First-principles data

Task: estimate the HSE06 hybrid DFT result for the nitrogen-silicon pair (NO–SiAl) in theta-aluminum(III) oxide (in its lowest form at each charge) (remark: the supercell may bias an open shell's anisotropy; not checked against measurements).
Answer: gradient of formation energy against tensile biaxial strain, (001) plane, charge +1, p-type limit (EF at VBM) -61 meV/% and strain derivative of the defect formation energy under uniaxial tension along [100], charge state +1, Fermi level at the VBM -29 meV/%

Q: What does DD-r2SCAN give for C on O's site next to N on O's site in HfO2 [Pca21] (in its lowest form at each charge) (remark: the supercell may bias an open shell's anisotropy; not checked against measurements)?
A: The slope of the defect formation energy versus biaxial strain in the (001) plane (tensile positive) for charge state 0 is -339 meV/% and the slope of defect formation energy vs. axial tensile strain, uniaxial stress in the [100] direction, q = 0 is -135 meV/%.

Q: What does DD-r2SCAN give for Ge on Si's site next to a vacancy of Si in alpha-quartz SiO2 [P3221] (in its lowest form at each charge) (remark: depends on the cell's size; the supercell may bias an open shell's anisotropy; not checked against measurements)?
A: The gradient of formation energy against tensile biaxial strain, (001) plane, charge -1, p-type limit (EF at VBM) is 199 meV/%, the strain sensitivity of the defect formation energy under [100] uniaxial tensile stress, signed minimum over orientations (q = -1, Fermi level at VBM) is -58 meV/% and the formation energy change per unit tensile strain under [100] uniaxial stress, highest value over orientations, q = -1, EF at the valence band maximum is 308 meV/%.

Q: What does DD-r2SCAN give for Al on Mg's site next to N on O's site in MgO [Fm-3m] (in its lowest form at each charge) (remark: the pair may not be bound; the supercell may bias an open shell's anisotropy; not checked against measurements)?
A: The minimum dE_f/dε over defect orientations for biaxial tensile strain in the (001) plane, q = +2, EF at the VBM is -65 meV/%, the biaxial strain coefficient of the defect formation energy ((001) plane, tensile positive), highest value over all orientations, charge state +2, Fermi energy at the valence-band edge is -36 meV/%, the strain sensitivity of the defect formation energy under [110] uniaxial tensile stress, signed minimum over orientations (q = +2, Fermi level at VBM) is -30 meV/% and the formation energy change per unit tensile strain under [110] uniaxial stress, highest value over orientations, q = +2, EF at the valence band maximum is -17 meV/%.

Task: estimate the r2SCAN meta-GGA result for the fluorine-titanium pair (FO–TiHf) in zircon-type hafnium(IV) silicate (in its lowest form at each charge) (remark: the supercell may bias an open shell's anisotropy; not checked against measurements).
Answer: gradient of formation energy against tensile biaxial strain, (001) plane, charge -1, p-type limit (EF at VBM) -115 meV/%, strain sensitivity of the defect formation energy under [100] uniaxial tensile stress, signed minimum over orientations (q = -1, Fermi level at VBM) -88 meV/% and formation energy change per unit tensile strain under [100] uniaxial stress, highest value over orientations, q = -1, EF at the valence band maximum -21 meV/%

Q: What does DD-r2SCAN give for the carbon-chlorine pair (CO–ClO) in monoclinic zirconium(IV) oxide [P21/c] (in its lowest form at each charge) (remark: the supercell may bias an open shell's anisotropy; unreliable, as a carrier is only weakly bound; not checked against measurements)?
A: The gradient of formation energy against tensile biaxial strain, (001) plane, charge -2, p-type limit (EF at VBM) is -393 meV/% and the strain derivative of the defect formation energy under uniaxial tension along [100], charge state -2, Fermi level at the VBM is -136 meV/%.